Simulation summary

Crystal & Symmetry & Case & Method & Remark & Result & experimental value \\
\hline
ordered Ga0.2Al0.8N & P6_3mc & - & r2SCAN+rVV10 & - & volume 10.6 Å³/atom & - \\
NaNdGa4Se8 & Fddd & - & r2SCAN+rVV10 & - & shear modulus 24 GPa; Young's modulus 59 GPa & - \\
Ni3RhTe8 & R-3 & - & DFT (r2SCAN) & the magnetic order is undecided & magnetic moment 0.08 μB/atom & - \\
ordered MgIn0.2Al1.8Te4 & I-4 & (101) face & r2SCAN+rVV10 & - & surface energy 0.58 J/m2 & - \\
RhSbSe & P2_13 & - & hybrid DFT (HSE06) & - & calculated band gap 1.21 eV & - \\
Zn2HgTe3 & Imm2 & (010) face & r2SCAN+rVV10 & - & surface energy 0.36 J/m2 & - \\
PtPrSb & P-6m2 & - & DFT (r2SCAN) & - & shear modulus 32 GPa; Young's modulus 86 GPa & - \\
Eu2CBi & Cc & - & r2SCAN+rVV10 & - & magnetic moment 3.50 μB/atom & - \\
BeGeN2 & Pbam & - & hybrid DFT (HSE06) & - & complexity factor of the electrons in HSE06 1; electron mass in HSE06, in the lightest direction 0.29 mₑ; electron mass in HSE06, in the heaviest direction 0.38 mₑ; least vertical distance from the electrons' band to the next, near its edge, in HSE06 1.32 eV; assured complexity factor of the electrons in HSE06 1; assured density-of-states mass of the electrons in HSE06 0.31 mₑ & - \\
HfCa2O4 & Pbca & - & hybrid DFT (HSE06) & - & magnetic moment 0.00 μB/atom & - \\
Pd3GeSb2 & Pnma & - & DFT (r2SCAN) & - & volume 19.4 Å³/atom & - \\
Ir8Ge7B & Pm & - & DFT (r2SCAN) & - & density 14.01 g/cm³; energy above competing phases 52 meV/atom; cohesive energy 5.92 eV/atom; states at Fermi level 0.25 per eV per atom & - \\
Al3CdSiP5 & P2_1 & neutral missing cadmium atom (VCd), Cd-rich growth conditions & DFT (r2SCAN) & - & formation energy 3.53 eV & - \\
Cs2MgAuAs & P63/mmc & - & DFT (r2SCAN) & - & formation energy -0.52 eV/atom & - \\
Ga2Be6Cd27S35 & P1 & - & HSEsol & - & calculated band gap with spin-orbit coupling 0.82 eV; density 4.65 g/cm³; energy above competing phases 51 meV/atom & - \\
LiFeO2 & Pna21 & - & hybrid DFT (HSE06) & - & magnetic moment 0.00 μB/atom & - \\
RaCd2As2 & P-3m1 & - & an optimally tuned hybrid (PBE-based) & - & tuned share of exact exchange at short range 24.5 %; spread of the Wannier function that it's tuned on 4.19 Å² & - \\
BiCuS2 & Pnma & - & r2SCAN+D4 & - & density 6.46 g/cm³; energy above competing phases -4 meV/atom & density = 6.38 g/cm³ (emplectite, 298 K, specific gravity) \\
ZrHf2O6 & Pca2_1 & (120) face & DFT (r2SCAN) & - & surface energy 1.63 J/m2 & - \\
AcZr2N3 & P-3m1 & - & DFT (r2SCAN) & - & mean surface energy of the equilibrium shape 1.15 J/m²; share of the equilibrium shape on its main form of face 41 %; flatness of the equilibrium shape 1; elongation of the equilibrium shape 1; sphericity of the equilibrium shape 0.88; formation energy of a 5 nm particle -1.537 eV per atom & - \\
Al2BeMgSi2N6 & Cm & - & DFT (r2SCAN) & - & density 3.23 g/cm³; energy above competing phases 34 meV/atom; cohesive energy 5.66 eV/atom & - \\
ordered Ba0.25Sr0.75Te0.5Se0.5 & P4/nmm & - & hybrid DFT (HSE06) & - & calculated band gap 2.20 eV & - \\
Mn7MoSb4 & P4mm & (001) face, slab: large & RPBE & - & adsorption energy of H by RPBE -0.05 eV; adsorption energy of N by RPBE 1.47 eV; adsorption energy of H less that of N by RPBE -1.52 eV & - \\
AlPt5Pa & P4/mmm & (001) face & DFT (r2SCAN) & - & work function 4.62 eV & - \\
V2ReB2 & Pmmn & - & DFT (r2SCAN) & - & density 10.17 g/cm³; energy above competing phases 23 meV/atom; cohesive energy 6.54 eV/atom; states at Fermi level 0.46 per eV per atom & - \\
WBaS4 & Pnma & - & r2SCAN+rVV10 & - & volume 27.4 Å³/atom & - \\
Y4C3 & I-43d & (100) face & r2SCAN+rVV10 & - & semilocal ionisation energy 3.28 eV; semilocal electron affinity 2.55 eV & - \\
Ca3Sr2SF8 & P-3m1 & - & DFT (r2SCAN) & - & volume 15.9 Å³/atom & - \\
W4Ti3C7 & P6_3/mmc & - & DFT (r2SCAN) & - & bulk modulus 343 GPa & - \\
Ta9Ti2S2 & I4/mmm & - & DFT (r2SCAN) & - & shear modulus 55 GPa; Young's modulus 137 GPa & - \\
PaCu2RbS4 & C2/m & - & hybrid DFT (HSE06) & - & calculated least direct gap 2.11 eV & - \\
TaPaGa2Ca4O12 & P-1 & - & DFT (r2SCAN) & - & density 6.16 g/cm³; energy above competing phases 44 meV/atom; cohesive energy 6.23 eV/atom & - \\